DFT results

Q: What does HSE06 give for Ru2PtAgAl6 (space group Amm2)?
A: The volume is 14.2 Å³/atom.